Calculated properties

Calculations on the gas-phase dissociative ionization e⁻ + ScEt2(NH2) → ScEt2⁺ (rearranged) + NH2 + 2 e⁻ with B2GP-PLYP-D3(BJ)//ωB97X-D3(BJ) (remark: not checked against measurements) yield a 0 K thermochemical limit for the reaction of 9.75 eV. Calculations on the gas-phase dissociative electron attachment e⁻ + MgCp(tBu) → Mg(tBu)⁻ + Cp with B2GP-PLYP-D3(BJ)//ωB97X-D3(BJ) (remark: not checked against measurements) yield a 0 K thermochemical limit for the reaction of 2.66 eV. With CCSD(T)//ωB97X-D3(BJ), we obtain for the gas-phase dissociative ionization e⁻ + GeCl3(OMe) → GeCl2(OMe)⁺ + Cl + 2 e⁻ (remark: not checked against measurements) a 0 K thermochemical limit for the reaction of 11.89 eV. Calculations on the gas-phase dissociative ionization e⁻ + La(NEtMe)2(OH) → La(NEtMe)(OH) + NEtMe⁺ (rearranged) + 2 e⁻ with PBE0-D3(BJ)//ωB97X-D3(BJ) (remark: not checked against measurements) yield a 0 K thermochemical limit for the reaction of 8.50 eV.